DFT results

Task: estimate the r2SCAN meta-GGA result for a La–Al defect pair (La<sub>Hf</sub>–Al<sub>Hf</sub>) in monoclinic hafnia (space group P2<sub>1</sub>/c) (in the q = -2 charge state).
Answer: Q_O (Bader, single atom at r = 3.1 Å from the defect centre) -1.41 e, q<sub>Bader</sub>(O) averaged over 2 atoms 3.2 Å from the defect center -1.31 e, Q_O (Bader, single atom at r = 3.3 Å from the defect centre) -1.30 e, net Bader charge of one oxygen atom located 3.4 Å from the center of the defect, for the lower-valued of 2 kinds of site there -1.43 e, Bader charge on a single O atom at 3.4 Å from the defect centre, the higher of 2 distinct values there -1.29 e and Q_O (Bader, single atom at r = 3.8 Å from the defect centre) -1.42 e

Task: estimate the r2SCAN meta-GGA result for an O–Ca defect pair (O<sub>N</sub>–Ca<sub>Al</sub>) in AlN (aluminum nitride) (charge 0, atom: O with 3 Al at 1.86 to 1.88 Å and 1 Ca at 2.21 Å, part of the defect).
Answer: ground-state Bader charge of O -1.69 e

Q: What does r2SCAN on r2SCAN+rVV10 geometries give for an O atom (in C2H8NOSn; bonded to H and Sn) of the adsorbed product of the step (O)2Sn(NMe2)2* + H2O → (O)2Sn(NMe2)(OH)* + HNMe2 (earlier: Sn(NMe2)4 binds at O-H and loses NMe2 as HNMe2, then the grafted group loses NMe2 as HNMe2 to another O-H) on hydroxylated rutile SnO<sub>2</sub>(110) with surface densities of 4.7 terminal and 4.7 bridging OH per nm² (surface coverage 0.78 nm⁻²) (remark: one NMe2 had taken a further hydrogen beforehand, which the equation doesn't show; the product may have lower forms)?
A: The Bader charge on O in the ground state is -1.25 e, the Q<sub>Bader</sub> of O (final state, incl. core-hole charge) is -0.76 e and the extra electrons in the adsorbate's Bader volumes with the core hole relative to the ground state (overestimate of charge transfer) is 0.25.

Task: estimate the r2SCAN on r2SCAN+rVV10 geometries result for an O atom (in C8H10O2Ru; bonded to C; the higher in binding energy of 2 such) of the adsorbed product of the step Ru(dmbd)(CO)3 → Ru(dmbd)(CO)2* + CO* (dmbd = 2,3-dimethylbutadiene) on Pt(111), with a quarter layer of O in fcc hollows (2×2) (coverage 0.94 per nm²) (remark: the program warned about the relaxation's electronic state; the product may have lower forms).
Answer: Bader charge on O in the ground state -1.14 e, Q<sub>Bader</sub> of O (final state, incl. core-hole charge) -0.73 e and extra electrons in the adsorbate's Bader volumes with the core hole relative to the ground state (overestimate of charge transfer) 0.84

Q: What does r2SCAN on r2SCAN+rVV10 geometries give for a surface O atom (bonded to 2 Ta, and to Al of the adsorbate; 2.5 Å below the adsorbate-free surface's top heavy atom) beside the adsorbed product of the step O-H* + O-AlEt2* → (O)2AlEt* + C2H6 (earlier: AlEt3 monomer binds at O-H and loses Et as C2H6) on a-Ta<sub>2</sub>O<sub>5</sub> with OH coverage of 4.7 nm⁻² (surface coverage 0.79 nm⁻²) (remark: one small patch, and a learned potential made the glass; the surface is metastable, as it has a lower form; the product may have lower forms)?
A: The Bader charge on O in the ground state is -1.31 e and the Q<sub>Bader</sub> of O (final state, incl. core-hole charge) is -0.79 e.

Q: What does r2SCAN on r2SCAN+rVV10 geometries give for a surface O atom (bonded to O and 3 Al; 3.6 Å below the adsorbate-free surface's top heavy atom) beside reacted F2 (split into 2 × F (on Al)) on non-crystalline Al<sub>2</sub>O<sub>3</sub> carrying 7.2 fluorine atoms per nm² of surface (surface coverage 0.90 nm⁻²) (remark: one small patch, and a learned potential made the glass; the surface is metastable, as it has a lower form; other products may be lower)?
A: The Bader charge on O in the ground state is -0.92 e.

Q: What does r2SCAN meta-GGA give for a Nb–Mg defect pair (Nb<sub>Zr</sub>–Mg<sub>Zr</sub>) in baddeleyite (zirconium dioxide) (in the q = -1 charge state)?
A: The Q_O (Bader, single atom at r = 0.5 Å from the defect centre) is -1.19 e, the Q_O (Bader, single atom at r = 2.3 Å from the defect centre) is -1.26 e, the net Bader charge of one oxygen atom located 2.5 Å from the center of the defect, for the lower-valued of 2 kinds of site there is -1.38 e, the Bader charge on a single O atom at 2.5 Å from the defect centre, the higher of 2 distinct values there is -1.25 e, the Q_Zr (Bader, single atom at r = 2.7 Å from the defect centre) is 2.65 e and the q<sub>Bader</sub>(O) averaged over 3 atoms 2.9 Å from the defect center is -1.33 e.

Q: What does r2SCAN meta-GGA give for a Ga–B defect pair (Ga<sub>Mg</sub>–B<sub>Mg</sub>) in MgO (magnesium oxide) (in the q = +2 charge state)?
A: The q<sub>Bader</sub>(O) averaged over 2 atoms 3.7 Å from the defect center is -1.60 e, the Q_Mg (Bader, single atom at r = 4.2 Å from the defect centre) is 1.67 e and the Q_O (Bader, single atom at r = 4.4 Å from the defect centre) is -1.67 e.

Task: estimate the r2SCAN meta-GGA result for a vacancy–Ge defect pair (Va<sub>O</sub>–Ge<sub>La</sub>) in A-type lanthana (-1 charge state, on the oxygen site with 4 lanthanum neighbors between 2.37 and 2.45 Å).
Answer: Q_O (Bader, single atom at r = 2.5 Å from the defect centre) -1.39 e, Q_La (Bader, single atom at r = 2.8 Å from the defect centre) 1.99 e, Q_O (Bader, single atom at r = 2.8 Å from the defect centre) -1.36 e, Q_O (Bader, single atom at r = 3.1 Å from the defect centre) -1.41 e, Q_La (Bader, single atom at r = 3.1 Å from the defect centre) 2.05 e and Q_La (Bader, single atom at r = 3.2 Å from the defect centre) 2.01 e

Task: estimate the r2SCAN on r2SCAN+rVV10 geometries result for a surface O atom (bonded to H and Si, and to Al of the adsorbate; level with the adsorbate-free surface's top heavy atom) beside intact adsorbed Al(OEt)3 on α-cristobalite SiO<sub>2</sub>(101) with 4.9 Q³ silanols/nm² (surface coverage 0.61 nm⁻²).
Answer: Bader charge on O in the ground state -1.54 e and Q<sub>Bader</sub> of O (final state, incl. core-hole charge) -1.07 e

Task: estimate the r2SCAN on r2SCAN+rVV10 geometries result for a surface O atom (bonded to H and Zn, and to Hf of the adsorbate; accepting an H bond from O; 0.1 Å above the adsorbate-free surface's top heavy atom) beside the adsorbed product of the step O-H* + Hf(NMe2)4 → O-Hf(NMe2)3* + HNMe2 on hydroxylated wurtzite ZnO(10-10) with 3.0 terminal OH, 3.0 bridging OH and 3.0 H<sub>2</sub>O per nm² (surface coverage 0.75 nm⁻²) (remark: the product may have lower forms).
Answer: Bader charge on O in the ground state -1.30 e and Q<sub>Bader</sub> of O (final state, incl. core-hole charge) -0.88 e

Q: What does r2SCAN meta-GGA give for an O atom (bonded to 1 Hf at 2.04 Å and 2 Zr at 2.15 to 2.16 Å; 3.3 Å from the defect's centre; 3.6 Å into the orthorhombic Hf0.5Zr0.5O2 from the electrode's outer plane that the polarization points towards) at an O vacancy (2.0 Å into the orthorhombic Hf0.5Zr0.5O2 from the electrode's outer plane that the polarization points towards) in a stack of orthorhombic Hf<sub>0.5</sub>Zr<sub>0.5</sub>O<sub>2</sub> sandwiched between W(001) electrodes (remark: one small model of the interface)?
A: The Bader charge on O in the ground state is -1.34 e and the occupancy gain of the atom carrying the core hole (states within about ±1 eV of E<sub>F</sub>) is 0.00.

Task: estimate the r2SCAN on r2SCAN+rVV10 geometries result for a surface O atom (bonded to H and 2 Ti; 1.3 Å below the adsorbate-free surface's top heavy atom) beside intact adsorbed SiCl4 on hydroxylated anatase TiO<sub>2</sub>(001) slab with 4.7 terminally bound OH per nm² of surface (surface coverage 0.78 nm⁻²) (remark: the real surface's full reconstruction is left out).
Answer: Bader charge on O in the ground state -1.25 e and Q<sub>Bader</sub> of O (final state, incl. core-hole charge) -0.99 e

Task: estimate the r2SCAN on r2SCAN+rVV10 geometries result for an O atom (in C4H10O3P; bonded to P, and to 2 Mo of the surface) of reacted BuPO3H2 (split into C4H10O3P (on Mo) and H (on O)) on Mo(110), with half a layer of O in threefold hollows (2×1) (coverage 0.55 per nm²) (remark: other products may be lower).
Answer: Bader charge on O in the ground state -1.44 e, Q<sub>Bader</sub> of O (final state, incl. core-hole charge) -0.88 e and extra electrons in the adsorbate's Bader volumes with the core hole relative to the ground state (overestimate of charge transfer) 0.38

Q: What does r2SCAN on r2SCAN+rVV10 geometries give for a surface O atom (bonded to H, and to Si of the adsorbate; donating an H bond to O; 1.5 Å above the adsorbate-free surface's top heavy atom) beside reacted SiH2 (turned into H3OSi (with OH from the slab, on Si)) on OH- and H-passivated Si(100)-2×1 (one of each per dimer, OH lining one side of the row and H the other) (surface coverage 0.85 nm⁻²) (remark: the surface is metastable, as it has a lower form; other products may be lower)?
A: The Bader charge on O in the ground state is -1.48 e and the Q<sub>Bader</sub> of O (final state, incl. core-hole charge) is -0.86 e.

Task: estimate the r2SCAN on r2SCAN+rVV10 geometries result for a surface O atom (bonded to Si, and to Ti of the adsorbate; level with the adsorbate-free surface's top heavy atom) beside the adsorbed product of the step O-H* + Ti(NMe2)4 → O-Ti(NMe2)3* + HNMe2 on Si0.5Ge0.5(100), with OH on each dimer's Si and H on its Ge, on alternate sides of the row (coverage 0.82 per nm²) (remark: one random arrangement of the alloy; the product may have lower forms).
Answer: Bader charge on O in the ground state -1.48 e and Q<sub>Bader</sub> of O (final state, incl. core-hole charge) -0.88 e